First-principles data

According to r2SCAN+rVV10, scacchite (MnCl2) (R-3m) has a net magnetization of 0.00 Bohr magnetons per atom.

At the r2SCAN+rVV10 level, marcasite-type ruthenium diphosphide (Pnnm) shows a net magnetization of 0.00 Bohr magnetons per atom.